We ran transition-state theory on HSE06-D3(BJ)//r2SCAN+rVV10 on the reaction BuNH2 → C4H10N* + H* (by N-H scission, opening one of the surface's Si-O bonds; BuNH2 = butylamine) on methylated a-SiO2 (SiOCH model) with 2.8 Si-CH3 and 1.4 OH per nm² (10 Pa gas pressure, 1.45 nm² cell) (remark: r2SCAN+rVV10 missed its lab check on sticking probabilities; a lower path may exist; one patch of a glass that a learned potential made; the product can fall back, so it assumes a further step that takes 1 s; the slab may have a lower form; with estimated vibrations) and found that its log10 of the net rate per site in s⁻¹, ignoring competing reactions (150 °C) is -8.6, its log10 of the net rate per site in s⁻¹, ignoring competing reactions (250 °C) is -9.3, its log10 of the net rate per site in s⁻¹, ignoring competing reactions (350 °C) is -10.1 and its log10 of the net rate per site in s⁻¹, ignoring competing reactions (450 °C) is -10.7.